Calculated properties

compound & case & functional & remark & binding energy against the free atom (positive if bound) [eV] \\
\hline
isolated Al atom on 2×1-reconstructed Si(100) with each dimer atom capped by one H & surface reaction allowed & HSE06+D3(BJ)//r2SCAN+rVV10 & the same calculation in r2SCAN+rVV10 missed its lab check; it reacts with the surface, and a lower structure may well be missing & 1.32 \\